{"compound": "Fe₅CuSe₆", "space_group": "R-3, rhombohedral", "system": "+1.5% equibiaxial strain in (0001), other strain components zero", "method": "GGA-PBEsol", "magnetization M [μB per atom]": 0.98}
{"compound": "LuNi₅", "space_group": "P6/mmm, hexagonal", "system": "(11-20) in-plane biaxial strain of +2.4%", "method": "DFT-LDA", "magnetization M [μB per atom]": 0.12}
{"compound": "CrMnV₂O₈", "space_group": "C2/m, monoclinic", "system": "+1% equibiaxial strain in (001), other strain components zero", "method": "GGA-PBE", "magnetization M [μB per atom]": 0.58}
{"compound": "CaCo₂Ag₃", "space_group": "P6/mmm, hexagonal", "method": "GGA-PBE", "magnetization M [μB per atom]": 0.45}
{"compound": "ZrNbTi₂O₈", "space_group": "C222, orthorhombic", "system": "(010) in-plane biaxial strain of +1.6%", "method": "GGA-PBE", "magnetization M [μB per atom]": 0.03}
{"compound": "Mn₂IrCo", "space_group": "C2/m, monoclinic", "system": "P = 7.5 GPa", "method": "r2SCAN meta-GGA", "remark": "not the ground state", "magnetization M [μB per atom]": 1.30}
{"compound": "Hf₂TiNbO₈", "space_group": "P1, triclinic", "method": "r2SCAN meta-GGA", "magnetization M [μB per atom]": 0.08}
{"compound": "Al3FeCo2Ni2", "space_group": "I4mm", "system": "+1.6% uniaxial strain along [100]", "method": "GGA-PBE", "magnetization M [μB per atom]": 0.62}
{"compound": "BaCo₂Bi₂O₈", "space_group": "R-3, rhombohedral", "method": "PBE+U", "magnetization M [μB per atom]": 0.00}
{"compound": "Tm", "space_group": "P63/mmc", "method": "r2SCAN meta-GGA", "magnetization M [μB per atom]": 1.10, "measured": "saturation moment per atom = 7.1 μB (hcp)"}
{"compound": "Mn2AlSb", "space_group": "P21", "method": "GGA-PBE", "magnetization M [μB per atom]": 1.05}
{"compound": "V₃O₄", "space_group": "Fd-3m, cubic", "system": "+2.4% equibiaxial strain in (001), other strain components zero", "method": "AM05", "magnetization M [μB per atom]": 0.95}
{"compound": "Ag₂Mn₂AsSb", "space_group": "P4mm, tetragonal", "system": "using the Cu₂Mn₂AsSb cell parameters", "method": "GGA-PBEsol", "magnetization M [μB per atom]": 0.04}
{"compound": "wolframite-type NiWO₄", "method": "PW91", "magnetization M [μB per atom]": 0.33}
{"compound": "Mn₂BiI", "space_group": "P3m1, trigonal", "method": "HSE06 hybrid DFT", "magnetization M [μB per atom]": 0.00}
{"compound": "Ni₄HCl", "space_group": "P-1, triclinic", "system": "using the V₄HCl cell parameters", "method": "GGA-PBE", "magnetization M [μB per atom]": 0.42}
{"compound": "CoVS₂Br₂", "system": "freestanding sheet, biaxial in-plane strain ε = +0.75%", "method": "RPBE", "magnetization M [μB per atom]": 0.35}
{"compound": "TmZn", "space_group": "Pm-3m, cubic", "method": "r2SCAN meta-GGA", "magnetization M [μB per atom]": 0.79}
{"compound": "antifluorite K₂ReBr₆", "system": "(111) in-plane biaxial strain of +2%", "method": "GGA-PBE", "remark": "not the ground state", "magnetization M [μB per atom]": 0.33}
{"compound": "MnO₂", "space_group": "P4₂nm, tetragonal", "system": "+0.5% strain applied along the [110] axis", "method": "r2SCAN meta-GGA", "magnetization M [μB per atom]": 0.00}
{"compound": "CsFeS₂", "space_group": "Immm, orthorhombic", "system": "+1.5% strain applied along the [010] axis", "method": "r2SCAN+rVV10", "magnetization M [μB per atom]": 0.00}
{"compound": "GdCo₂Ge₂", "space_group": "I4/mmm, tetragonal", "method": "r2SCAN meta-GGA", "magnetization M [μB per atom]": 1.45}
{"compound": "CoNi₃O₄", "space_group": "P2/m, monoclinic", "system": "under uniaxial strain of +1.5% in the [100] direction, other dimensions fixed", "method": "PBE+U", "magnetization M [μB per atom]": 0.12}
{"compound": "Mn₃NiN", "space_group": "P4/mmm, tetragonal", "method": "GGA-PBE", "magnetization M [μB per atom]": 0.93}
{"compound": "CoAgCu₂", "space_group": "Pmm2, orthorhombic", "method": "AM05", "magnetization M [μB per atom]": 0.37}
{"compound": "TiF₃", "system": "freestanding sheet, biaxial in-plane strain ε = +1%", "method": "WC", "magnetization M [μB per atom]": 0.25}
{"compound": "Y₃Co₇B₂", "space_group": "P6₃/mmc, hexagonal", "method": "GGA-PBE", "magnetization M [μB per atom]": 0.28}
{"compound": "MgCr2P4O14", "space_group": "P-1", "method": "r2SCAN meta-GGA", "magnetization M [μB per atom]": 0.29}
{"compound": "NiPSe₃", "space_group": "R3, rhombohedral", "system": "(0001) in-plane biaxial strain of -0.75%", "method": "DFT-LDA", "magnetization M [μB per atom]": 0.00}
{"compound": "BaSrRu₂O₆", "space_group": "Amm2, orthorhombic", "system": "+1% strain applied along the [100] axis", "method": "GGA-PBE", "magnetization M [μB per atom]": 0.04}
{"compound": "VPtSe₂Te₂", "space_group": "Pm, monoclinic", "method": "r2SCAN+D3(BJ)", "magnetization M [μB per atom]": 0.18}
{"compound": "SrCoSeO₂", "space_group": "P4/mmm, tetragonal", "system": "using the SrCoSO₂ cell parameters", "method": "GGA-PBEsol", "magnetization M [μB per atom]": 0.00}